Computed values

Calculations on Ba5SnS6 (space group C2/m) with TASK (remark: doubtful) yield a reciprocal of the direction-averaged inverse hole effective mass of 1.645 mₑ.

With HISS, we obtain for Mg2SnHg3Se3Te3 (space group Cm) a conduction-band effective mass of 0.13 mₑ.

With HSE, we obtain for MoPt₂ (space group Fd3̄m, No. 227) (remark: doubtful: it includes the strain energy of another functional's geometry) a formation energy of 0.19 eV atom⁻¹.

Calculations on Ca₂Se₃ (space group I4₁md, No. 109) with HISS+SOC yield a calculated lowest direct bandgap of 1.292 eV.